Computed values

NiPt/amorphous HfO2 stack; r2SCAN (remark: a learned potential made the glass; this method failed a lab check: effective work function on HfO₂); eWF 4.816 eV
largely disordered Zr3Al/amorphous HfO2 stack, interfacial oxygen 7 nm⁻²; r2SCAN (remark: a learned potential made the glass; this method failed its lab check); eWF 3.415 eV
crystalline Ti3Al/amorphous ZrO2 stack, interfacial oxygen 2 nm⁻²; r2SCAN (remark: a learned potential made the glass; this method failed its lab check); eWF 3.645 eV
Lu3Pd on amorphous HfO2; r2SCAN (remark: a learned potential made the glass; this method failed a lab check: effective work function on HfO₂); eWF 3.254 eV
crystalline Zr3Hf/amorphous HfO2 stack, interfacial oxygen 4.5 nm⁻²; r2SCAN (remark: a learned potential made the glass; this method failed its lab check); eWF 3.478 eV
crystalline W3ZrC4/amorphous HfO2 stack, interfacial oxygen 4.5 nm⁻²; r2SCAN (remark: a learned potential made the glass; this method failed its lab check); eWF 4.012 eV
CrNi/amorphous HfO2 stack; r2SCAN (remark: a learned potential made the glass; this method failed a lab check: effective work function on HfO₂); eWF 4.203 eV
crystalline V3Nb on amorphous Al2O3; r2SCAN (remark: a learned potential made the glass; this method failed its lab check); eWF 3.925 eV
crystalline Nb3MoC4/amorphous Al2O3 stack, interfacial oxygen 2 nm⁻²; r2SCAN (remark: a learned potential made the glass; this method failed its lab check); eWF 5.361 eV
crystalline Ti3AlC4/amorphous Al2O3 stack, interfacial oxygen 4.5 nm⁻²; r2SCAN (remark: a learned potential made the glass; this method failed its lab check); eWF 3.805 eV
crystalline IrNb/amorphous Al2O3 stack, interfacial oxygen 7 nm⁻²; r2SCAN (remark: a learned potential made the glass; this method failed its lab check); eWF 4.804 eV
largely disordered Zr3Ni/amorphous HfO2 stack, interfacial oxygen 7 nm⁻²; r2SCAN (remark: a learned potential made the glass; this method failed its lab check); eWF 3.559 eV
Cu3Ir/amorphous SiO2 stack; r2SCAN (remark: a learned potential made the glass); eWF 4.120 eV; work function of the metal surface exposed by separating the interface 4.383 eV; unrelaxed work of adhesion 0.512 J/m²
largely disordered AlPb on amorphous Al2O3 with 4.5 O/nm² between them; r2SCAN (remark: a learned potential made the glass; this method failed its lab check); eWF 4.421 eV
crystalline Pt3V/amorphous HfSiO4 stack, interfacial oxygen 4.5 nm⁻²; r2SCAN (remark: a learned potential made the glass; this method failed its lab check); eWF 5.817 eV
crystalline Hf3ZrC4 on amorphous HfO2 with 4.5 O/nm² between them; r2SCAN (remark: a learned potential made the glass; this method failed its lab check); eWF 3.387 eV
crystalline Hf3Nb/amorphous ZrO2 stack, interfacial oxygen 4.5 nm⁻²; r2SCAN (remark: a learned potential made the glass; this method failed its lab check); eWF 3.492 eV
crystalline NbZrN2/amorphous HfO2 stack, interfacial oxygen 2 nm⁻²; r2SCAN (remark: a learned potential made the glass; this method failed its lab check); eWF 4.138 eV
largely disordered AlBe/amorphous Al2O3 stack, interfacial oxygen 4.5 nm⁻²; r2SCAN (remark: a learned potential made the glass; this method failed its lab check); eWF 3.167 eV
largely disordered Al3Sr/amorphous ZrO2 stack, interfacial oxygen 2 nm⁻²; r2SCAN (remark: a learned potential made the glass; this method failed its lab check); eWF 3.396 eV
Ta3Ca on amorphous ZrO2; r2SCAN (remark: a learned potential made the glass; this method failed a lab check: effective work function on HfO₂); eWF 3.590 eV
crystalline IrNb on amorphous ZrO2; r2SCAN (remark: a learned potential made the glass; this method failed its lab check); eWF 4.078 eV
crystalline Ir3Al/amorphous Al2O3 stack, interfacial oxygen 7 nm⁻²; r2SCAN (remark: a learned potential made the glass; this method failed its lab check); eWF 5.361 eV
Bi3Ir/amorphous HfO2 stack; r2SCAN (remark: a learned potential made the glass; this method failed a lab check: effective work function on HfO₂); eWF 4.348 eV
crystalline ZrN/amorphous Al2O3 stack, interfacial oxygen 7 nm⁻²; r2SCAN (remark: a learned potential made the glass; this method failed its lab check); eWF 4.853 eV
crystalline Nb3Os/amorphous ZrO2 stack; r2SCAN (remark: a learned potential made the glass; this method failed its lab check); eWF 3.768 eV
Sn3Y/amorphous SiO2 stack; r2SCAN (remark: a learned potential made the glass); eWF 3.872 eV; work function of the metal surface exposed by separating the interface 3.867 eV; unrelaxed work of adhesion 0.374 J/m²
crystalline Mo3TiC4 on amorphous ZrO2; r2SCAN (remark: a learned potential made the glass; this method failed its lab check); eWF 4.288 eV
crystalline CuW/amorphous HfSiO4 stack, interfacial oxygen 7 nm⁻²; r2SCAN (remark: a learned potential made the glass; this method failed its lab check); eWF 5.117 eV
crystalline MoTaN2/amorphous ZrO2 stack, interfacial oxygen 7 nm⁻²; r2SCAN (remark: a learned potential made the glass; this method failed its lab check); eWF 5.085 eV
crystalline TiAlN2/amorphous ZrO2 stack, interfacial oxygen 2 nm⁻²; r2SCAN (remark: a learned potential made the glass; this method failed its lab check); eWF 3.709 eV
FeRu/amorphous ZrO2 stack; r2SCAN (remark: a learned potential made the glass; this method failed a lab check: effective work function on HfO₂); eWF 4.438 eV